First-principles data

r2SCAN run on Zr₂HfSiO₈ (Cmmm, no. 65) (remark: doubtful: it includes the strain energy of another functional's geometry) finished: heat of formation = -3.38 eV/atom